FeBaN₂ (space group Cmce) / r2SCAN meta-GGA / mean phonon frequency (Ba) 93 cm-1 / mean phonon frequency (Fe) 291 cm-1 / mean phonon frequency (N) 426 cm-1
VCrS₄ (space group P6̄m2) / r2SCAN+rVV10 / mean on site force constant (Cr) 275 N/m / mean on site force constant (V) 272 N/m / mean on site force constant (S) 164 N/m
BaZnP₂O₇ (barium zinc diphosphate) (space group P1̄) / r2SCAN meta-GGA / highest polar longitudinal frequency 1260 cm-1
PdNiS₄ (space group C2/c), calculated at 600 K / r2SCAN+rVV10 / lattice thermal conductivity within one 100 nm grain (a) 3.2 W/(m K) / lattice thermal conductivity within one 100 nm grain (b) 0.42 W/(m K) / lattice thermal conductivity within one 100 nm grain (c) 2.9 W/(m K)
Ti₆O (space group P3̄1m), calculated at 600 K / r2SCAN meta-GGA (remark: metallic, and in good metals electrons carry most of the heat; by r2SCAN, their part is 11 W/(m K) at 300 K; the lattice part leaves out scattering by electrons, so may be too high) / lattice thermal conductivity 7.4 W/(m K) / isotopically pure lattice thermal conductivity 7.6 W/(m K) / lattice thermal conductivity in 100 nm grains 6.1 W/(m K) / lattice thermal diffusivity 2.8 mm²/s / isochoric heat capacity 2.63 MJ/(m³ K) / heat capacity weighted anharmonic linewidth percent of frequency 1.7
SnAg₂SiTe₄ (space group Fmm2), holes / HSE06 + SOC / Seebeck coefficient at 300 K (doping 1e+18 per cm³) 495 μV/K / Seebeck coefficient at 300 K (doping 1e+19 per cm³) 300 μV/K / Seebeck coefficient at 300 K (doping 1e+20 per cm³) 131 μV/K / Seebeck coefficient at 300 K (doping 1e+21 per cm³) 48 μV/K
Be₄Na₁₀Si₄O₁₇ (space group P4̄3m) / r2SCAN meta-GGA / electron Frohlich coupling 3.26 / electron polaron binding 185 meV / electron polaron mass 0.97 m_e / hole Frohlich coupling 7.68 / mean longitudinal polar phonon 54 meV
FeBiBa₂O₆ (space group Fm3̄m) / r2SCAN+U / vibrational free energy (50 K) 48 meV/atom / vibrational free energy (100 K) 46 meV/atom / vibrational free energy (200 K) 33 meV/atom / vibrational free energy (298 K) 11 meV/atom / vibrational free energy (600 K) -97 meV/atom / vibrational free energy (1000 K) -297 meV/atom
Nd3S4 (space group I-43d) / r2SCAN meta-GGA / highest phonon frequency 287 cm-1
TlBiP2S6 (space group P21) / r2SCAN meta-GGA / elastic constant (C11) 37.0 GPa / elastic constant (C12) 10.4 GPa / elastic constant (C13) 14.4 GPa / elastic constant (C22) 20.8 GPa / elastic constant (C23) 15.1 GPa / elastic constant (C33) 30.5 GPa
HfTaN (space group P4/nmm) / r2SCAN meta-GGA / plasma energy 5.1 eV / root mean square Fermi speed 0.57 ×10⁶ m/s / coupling weighted logarithmic mean phonon energy 19 meV / coupling weighted root mean square phonon energy 30 meV / lambda times mean square phonon energy 580 meV² / phonon energy below which half of lambda lies 15 meV
HfMnSr₂S₅ (space group Cmc2₁), calculated at 600 K / r2SCAN meta-GGA / lattice thermal conductivity (a) 1.3 W/(m K) / lattice thermal conductivity (b) 0.62 W/(m K) / lattice thermal conductivity (c) 0.54 W/(m K)